Simulation summary

uncovered (0001) face of ruthenium, surface Ru atom (bonded to 9 Ru, and to O of the adsorbate; 0.1 Å above the adsorbate-free surface's top heavy atom; one of 3 alike) beside the adsorbed product of the step RuO4 → RuO3* + O*, coverage 0.99 per nm² by r2SCAN+rVV10 (remark: the product may have lower forms) → d_min(Ru–Ru) 2.57 Å, upper end of the Ru–Ru bond-length range 2.86 Å, Ru–O(ads) bond length 1.97 Å